Simulation summary

r²SCAN+D4 predicts that BeSe (F-43m) (on the lattice of BeS) has a polycrystalline shear modulus in the Voigt-Reuss-Hill approximation of 69.79 GPa, an E_Hill of 181.4 GPa, a stiffness matrix element C11 of 212.1 GPa, a stiffness matrix element C12 of 120.4 GPa and a stiffness matrix element C44 of 92.52 GPa.

DFT-PBEsol gives SnSi5 (Imm2) a polycrystalline shear modulus in the Voigt-Reuss-Hill approximation of 51.80 GPa, an E_Hill of 128.3 GPa, a Poisson's ratio (Hill) of 0.238, a Vickers hardness (empirical model) of 7.822 GPa and a polycrystalline longitudinal sound velocity of 6.818 km/s.

PET-MAD-S 1.6 (machine-learned potential) predicts that C15 BiAu2 has a polycrystalline shear modulus in the Voigt-Reuss-Hill approximation of 18.23 GPa, an E_Hill of 51.94 GPa, a stiffness matrix element C11 of 133.4 GPa, a stiffness matrix element C12 of 104.9 GPa, a stiffness matrix element C44 of 21.49 GPa and a Poisson's ratio (Hill) of 0.424.

MACE-MPA-0 (machine-learned potential) predicts that ordered Mg0.5Cd0.5S (I-42d) has a polycrystalline shear modulus in the Voigt-Reuss-Hill approximation of 16.43 GPa, an E_Hill of 44.68 GPa, a stiffness matrix element C11 of 63.60 GPa, a stiffness matrix element C12 of 47.79 GPa, a stiffness matrix element C13 of 47.63 GPa and a stiffness matrix element C33 of 64.23 GPa.

PET-OMat-S (machine-learned potential) predicts that Co4OsN4 (P-43m) has a polycrystalline shear modulus in the Voigt-Reuss-Hill approximation of 75.49 GPa, an E_Hill of 205.4 GPa, a stiffness matrix element C11 of 421.6 GPa, a stiffness matrix element C12 of 158.0 GPa and a stiffness matrix element C44 of 51.04 GPa.

MACE-MPA-0 (machine-learned potential) gives willemite-II silicon nitride (I-43d) a polycrystalline shear modulus in the Voigt-Reuss-Hill approximation of 152.8 GPa, an E_Hill of 383.1 GPa, a stiffness matrix element C11 of 383.3 GPa, a stiffness matrix element C12 of 197.4 GPa and a stiffness matrix element C44 of 213.2 GPa. Experimentally, Si3N4 (β, P63/m) has a shear modulus of 126 GPa (ceramic, isotropic polycrystal) and a Young's modulus of 320 GPa (ceramic, hot-pressed).

PET-OMat-S (machine-learned potential) predicts that NiIn2 (Fm-3m) has a polycrystalline shear modulus in the Voigt-Reuss-Hill approximation of 30.22 GPa, an E_Hill of 79.79 GPa, a stiffness matrix element C11 of 120.8 GPa, a stiffness matrix element C12 of 50.64 GPa, a stiffness matrix element C44 of 27.36 GPa and a Poisson's ratio (Hill) of 0.320.

DFT-PBE predicts that zinc blende magnesium telluride has a polycrystalline shear modulus in the Voigt-Reuss-Hill approximation of 16.12 GPa, an E_Hill of 41.52 GPa, a stiffness matrix element C11 of 43.44 GPa, a stiffness matrix element C12 of 27.22 GPa and a stiffness matrix element C44 of 25.46 GPa.

GFN1-xTB (tight binding) gives BP (boron phosphide) (P6_3/mmc) a polycrystalline shear modulus in the Voigt-Reuss-Hill approximation of 39.00 GPa, an E_Hill of 100.0 GPa, a stiffness matrix element C11 of 414.5 GPa, a stiffness matrix element C12 of 159.7 GPa and a stiffness matrix element C13 of 2.51 GPa. Experiment gives BP (F-43m) a shear modulus of 136 GPa and a Young's modulus of 324 GPa.

DFT-PBEsol predicts that ScAgCs2F6 (Fm-3m) has a polycrystalline shear modulus in the Voigt-Reuss-Hill approximation of 13.67 GPa, an E_Hill of 37.51 GPa, a stiffness matrix element C11 of 65.63 GPa, a stiffness matrix element C12 of 40.57 GPa and a stiffness matrix element C44 of 14.48 GPa.

DFT-PBE gives GaYN2 (R3m) a polycrystalline shear modulus in the Voigt-Reuss-Hill approximation of 29.42 GPa, an E_Hill of 81.48 GPa, a stiffness matrix element C11 of 176.1 GPa, a stiffness matrix element C12 of 77.64 GPa and a stiffness matrix element C13 of 78.79 GPa.

PET-OMat-S (machine-learned potential) predicts that B2 MnAu (Pm-3m) (remark: not the ground state) has a polycrystalline shear modulus in the Voigt-Reuss-Hill approximation of 27.62 GPa, an E_Hill of 76.15 GPa, a stiffness matrix element C11 of 112.8 GPa, a stiffness matrix element C12 of 100.0 GPa, a stiffness matrix element C44 of 64.77 GPa and a Poisson's ratio (Hill) of 0.378.